Computed values

compound  case  method  remark  result
amorphous In-Ga oxide (In:Ga = 3:1)  In atom (bonded to 6 O; 3.40 Å from the defect) at interstitial H (charge +1; as a hydroxyl; nearest metals Ga at 2.4 Å, In at 2.6 Å, In at 2.7 Å, In at 3.4 Å and In at 3.6 Å)  LAK on r2SCAN geometries  such values missed their lab check, which had only other elements; a learned potential made the glass  quadrupole coupling C_Q of ¹¹⁵In -188 MHz
bare GaN(10-10)  ordered monolayer of the phosphonic acid C4H11O3P (R-PO(OH)2 → RPO3H* + H*, R = butyl, H* on a surface anion)  BEEF-vdW on rev-vdW-DF2 geometries  this kind of calculation missed its lab check; at one density or more, protons moved, so the layer isn't quite the equation's product  packing density with the lowest energy per molecule (out of 2.43, 3.04 and 4.06) 3.04 molecules/nm²
interstitial H near the interface of SiO2 on the polar faces of Al0.25Ga0.75N  2.4 Å into the amorphous SiO2 from interface 1, the metal face, (0001), of Al0.25Ga0.75N against SiO2, bonded to 1 O at charge +1, bonded to 1 Al + 1 Si at charge -1  TASK  one site in one model; a metastable level in HSE06; the H stays a proton, with its electrons on the stack's own atoms; the same calculation in HSE06 missed its lab check  transition level above valence band of Al0.25Ga0.75N (+1/0) 3.51 eV
interstitial Au in fluorinated silica glass (SiOF) containing 7% F  charge q = +1, EF − E_VBM = Eg/2, mean of the per-cell minimum-energy sites  HSE06 on r2SCAN geometries  not checked against measurements; the glass is a bond-switching model  solution energy (against a free Au atom) -0.14 eV